O vacancy with 2 N in place of 2 O beside it near the interface of monoclinic HfO2(001) on amorphous SiO2, 0.7 Å from interface 1, on the monoclinic HfO2 side; TASK (remark: one site in one model; involves a charge at which two N have bonded as N2 or its anion; the defect moves or rebonds away from this site; a nearby site is lower; a lower state of another sort isn't counted; the same calculation in HSE06 missed its lab check); defect level (+5/+2) measured from the valence band edge of monoclinic HfO2 0.94 eV